Simulation summary

PET-OMat-S (machine-learned potential) run on CoPt5 [P-62m] finished: ΔE_f = 0.01 eV per atom